Computed values

ordered Hf$_{0.5}$Zr$_{0.5}$O$_2$ (space group Pc, monoclinic), point defect Cu$_\text{Hf}$, polar orthorhombic phase, Hf and Zr in alternate (001) planes, charge -2, spin 1/2, about C1 symmetry, nucleus: Zr with 7 O at 2.02 to 2.37 Å, 3.62 Å from the atom with the most spin by HSE06 (remark: not checked against measurements) => quadrupolar coupling constant of ⁹¹Zr 26.4 MHz, nuclear quadrupole coupling asymmetry η 0.07
m-ZrO$_2$, point defect Mg$_\text{Zr}$, charge -1, spin 1/2, about C1 symmetry, nucleus: Zr with 7 O at 2.03 to 2.25 Å, 2.2 Å from the atom with the most spin by DD-PBE0 on HSE06 geometries (remark: this charge is never the stable one) => quadrupolar coupling constant of ⁹¹Zr 16.0 MHz, spin-up minus spin-down electron count in the atom's Voronoi cell -0.013 electrons